Computed values

Formula & Symmetry & System & Method & Magnetization M [Bohr magnetons per atom] & measured \\
\hline
V$_{2}$CuO$_{6}$ & P-1, No. 2 & (100)-oriented surface, slab thickness = 13.8 Å & LDA+U & 0.11 & - \\
β-Co & - & (110)-oriented surface, slab thickness = 4.9 Å & DFT (PBE) & 1.75 & - \\
CrLi$_{2}$O$_{3}$ & Cc, No. 9 & (010)-oriented surface, slab thickness = 4.2 Å & DFT-LDA & 0.33 & - \\
NiCoB & Fmmm, No. 69 & (110)-oriented surface, slab thickness = 7.1 Å & vdW-DF & 0.31 & - \\
GdZn & Pm-3m & - & DFT (PBEsol) & 3.74 & saturation moment per atom = 3.75 μB (printed per Gd atom) \\
NiPd & Pmmn, No. 59 & - & vdW-DF-cx & 0.52 & - \\
Ni & - & (111)-oriented surface, slab thickness = 7.9 Å & DFT-LDA & 0.63 & - \\
CuAg$_{2}$Co & Ama2, No. 40 & (100)-oriented surface, slab thickness = 6.5 Å & DFT (PBEsol) & 0.39 & - \\